| Crystal | Space group | System | Functional | Remark | Result | expt. |
|---|---|---|---|---|---|---|
| AgRbTe | P6̄m2 | - | PBEsol on HSE06 bands + SOC | - | spherically averaged electron mobility μ_n (300 K) 466.5 cm²/Vs; 300 K electron mobility parallel to the basal plane 609.7 cm²/Vs; μ_e along c at 300 K 180.1 cm²/Vs; μ_p at 300 K (isotropic average) 90.91 cm²/Vs; mobility of holes parallel to the basal plane at T = 300 K 130.2 cm²/Vs; c-axis μ_p at 300 K 12.29 cm²/Vs | - |
| CaSrBa₂C₄O₁₂ | Pm | - | HSE06 | - | highest phonon frequency at q = 0 for the cell used in the calculation 1568 1/cm; BaCaC₂O₆–BaSrC₂O₆ mixing energy (P21/m endmembers as reference) 3.043 meV/atom | - |
| In₂BaTe₃Se | C2 | - | MACE-MPA-0 (machine-learned potential) | - | polycrystalline shear modulus in the Voigt-Reuss-Hill approximation 10.37 GPa; Hill Young's modulus E_H 26.47 GPa; highest phonon frequency at q = 0 for the cell used in the calculation 197.6 1/cm; BaIn₂Te₄–BaIn₂Se₄ mixing energy (I422 endmembers as reference) 12.01 meV/atom; Poisson's ratio from the Hill-averaged bulk and shear moduli 0.276; polycrystalline longitudinal elastic wave velocity v_l 2.550 km/s | - |
| InTi₂S | R3m | - | PBEsol | - | lowest ω_opt(Γ) (< 0 if imaginary) 90.03 1/cm; phonon-limited in-plane resistivity ρ_ab at 300 K 25.67 μΩ-cm; phonon-limited resistivity along the c axis at 300 K 79.47 μΩ-cm; λ_e-ph 0.280; electron mean free path (EMFP) at 300 K 4.987 nm | - |
| orthorhombic yttrium indium oxide | - | ε_biax = +3% in the (001) plane | PBEsol | - | lowest ω_opt(Γ) (< 0 if imaginary) 68.65 1/cm | - |
| IrNbHf₂O₈ | Cmm2 | - | PET-MAD-S 1.6 (machine-learned potential) | - | atomic volume 11.9 Å³/atom | - |
| Cs₃Fr₂HBr₄ | Cm | - | PBEsol | doubtful | hole effective mass (harmonic mean over directions) 2.363 m₀ | - |
| Al₃In₂N₃P₂ | R3m | - | HSE06 | - | formation enthalpy -0.39 eV per atom | - |
| ordered chalcopyrite zinc tin phosphide | - | - | HSE06 | - | cell parameter a 5.669 angstrom; cell length c 11.35 angstrom; theoretical density 4.482 g/cc; ⟨d_NN⟩ 2.428 angstrom; min. Zn–1NN distance 2.399 angstrom; first-shell Zn bond distance (max.) 2.399 angstrom | a = 5.651, c = 11.302 Å (chalcopyrite, ordered, X-ray diffraction), density = 4.52 g/cm³ (chalcopyrite, 298 K, X-ray) |
| V | Im-3m | - | AM05 | - | electronic DOS in a window of about ±0.2 eV centered on the Fermi energy 1.737 states/eV per atom; average Fermi velocity 4.064 10⁵ m/s; polarization-averaged intraband plasma energy 8.415 eV; directionally averaged resistivity–mean free path product 3.382 10⁻¹⁶ Ω m² | plasma energy = 5.29 eV (from infrared Drude fit, optical) |
| AgK₂SbO₄ | I4̄ | ε_biax = +1% in the (001) plane | vdW-DF3-opt2 | - | strain energy 0.761 meV/atom; mean in-plane stress (negative in compression) 0.812 GPa | - |
| RuHfSb | F4̄3m | - | r2SCAN | - | atomic volume 20.7 Å³/atom | - |
| NaScSSe | R3m | - | r2SCAN | - | atomic volume 24.0 Å³/atom | - |
| Cr₅Mo | C2/m | - | vdW-DF-cx | - | electronic DOS in a window of about ±0.2 eV centered on the Fermi energy 0.701 states/eV per atom | - |
| InZnAuY | F4̄3m | - | PBEsol | - | resistivity ρ at 300 K 14.1 μΩ-cm | - |
| Pd₃Pt₂ | I4/mmm | ε_biax = +1.5% in the (110) plane | PBEsol | without LO-TO splitting | highest optical phonon frequency at Γ 206 1/cm | - |